Zn7Ta (Fm-3m, No. 225) by rMS-RPBEl → volume 15 Å³ per atom